Computed values

RuPd7 (P63/mmc) | r2SCAN meta-GGA | largest atomic moment: 2.46 μB | magnetisation: 0.54 T | size of the spin polarisation at Fermi level: 74 % | lead of parallel spins over the best other order: 14.4 meV per magnetic atom
BeCoAlO4 (Pnma) | r2SCAN meta-GGA | energy above competing phases: 44 meV/atom | cohesive energy: 5.84 eV/atom
CsCuSnS3 (P4/mcc) | HSE06 hybrid DFT | formation energy: -0.73 eV/atom
Sr3AlN3 (C2/m) | HSE06 hybrid DFT | theoretical band gap: 2.35 eV
Th2CuAl (Amm2) | r2SCAN meta-GGA (remark: the magnetic order is undecided) | magnetic moment: 0.15 μB/atom
HfPd2 (P6222) | r2SCAN+rVV10 | volume: 16.5 Å³/atom
Ga5SbAs4 (Cmc21) | r2SCAN meta-GGA | magnetic moment: 0.00 μB/atom
YScCu5Be2Al3 (C2) | r2SCAN meta-GGA | density: 5.33 g/cm³ | energy above competing phases: 32 meV/atom | cohesive energy: 4.19 eV/atom | states at Fermi level: 0.37 per eV per atom
Cu7TiTa7TcN16 (C2/m) | r2SCAN meta-GGA | density: 8.73 g/cm³ | energy above competing phases: 205 meV/atom | cohesive energy: 5.98 eV/atom
TaW5Si2 (Pmma), (0 0 1) surface plane | r2SCAN meta-GGA | adsorption energy of whole H2O in r2SCAN: -0.21 eV
LaSc(BO3)2 (P21/m) | r2SCAN meta-GGA | magnetic moment: 0.00 μB/atom
Ni4ZnGa3 (Im-3m) | r2SCAN meta-GGA | volume: 11.8 Å³/atom
Ni7Co2O10 (P-1) | r2SCAN+U | density: 6.50 g/cm³ | energy above competing phases: 66 meV/atom
In2Ti10N9 (R-3m), (0001) surface plane, slab: large | RPBE | adsorption energy of O by RPBE: 0.59 eV
KRaZrSbO6 (P4/nmm) | HSE06 hybrid DFT | theoretical band gap: 4.81 eV
CoIr2 (P-3m1) | r2SCAN meta-GGA | volume: 13.3 Å³/atom